{"formula": "amorphous In-Zn-O with In:Zn = 1:2", "case": "Zn atom (bonded to 4 O at 1.90 to 1.99 Å) (the higher in coupling of 2 such), pristine structure from quench run 5", "xc": "HSE06 on r2SCAN geometries", "remark": "such values missed their lab check; a learned potential made the glass", "quadrupole coupling C_Q of ⁶⁷Zn [MHz]": 14.2}
{"formula": "amorphous Ga-Zn oxide (Ga:Zn = 1:1)", "case": "Zn atom (bonded to 4 O at 1.92 to 2.02 Å) (the lower in coupling of 2 such), defect-free, quenched sample 4", "xc": "DFT-r2SCAN", "remark": "such values missed their lab check; a learned potential made the glass", "quadrupole coupling C_Q of ⁶⁷Zn [MHz]": -19.8, "field-gradient asymmetry η": 0.71}
{"formula": "amorphous Ga-Zn-O with Ga:Zn = 1:5", "case": "Zn atom (bonded to 4 O; to 3 O without the defect; 2.67 Å from the defect) at interstitial H (charge -1; as a hydroxyl; nearest metals Zn at 2.4 Å, Ga at 2.4 Å, Zn at 2.5 Å, Zn at 2.7 Å and Zn at 2.7 Å)", "xc": "LAK on r2SCAN geometries", "remark": "such values missed their lab check; a learned potential made the glass; metals trap two of the electrons, and in HSE06 such forms are almost never as stable as charge +1; includes a lasting rearrangement of the glass", "quadrupole coupling C_Q of ⁶⁷Zn [MHz]": 19.7}
{"formula": "amorphous In-Zn oxide (In:Zn = 1:5)", "case": "Zn atom (bonded to 5 O; 3.92 Å from the defect) at an O vacancy holding two H (charge 0; as two H on metals; the missing O was bonded to 2 In and 2 Zn; nearest metals Zn at 1.9 Å, In at 2.2 Å, In at 2.5 Å, Zn at 2.7 Å and Zn at 3.6 Å)", "xc": "LAK on r2SCAN geometries", "remark": "such values missed their lab check; a learned potential made the glass", "quadrupole coupling C_Q of ⁶⁷Zn [MHz]": 7.5}
{"formula": "amorphous Ga-Zn-O with Ga:Zn = 1:2", "case": "Zn atom (bonded to 4 O; 2.46 Å from the defect) at an O vacancy (charge 0; the missing O was bonded to 1 Ga and 3 Zn; nearest metals Zn at 1.4 Å, Ga at 1.7 Å, Zn at 2.5 Å, Zn at 2.7 Å and Zn at 2.8 Å)", "xc": "LAK on r2SCAN geometries", "remark": "such values missed their lab check; a learned potential made the glass", "quadrupole coupling C_Q of ⁶⁷Zn [MHz]": 39.4}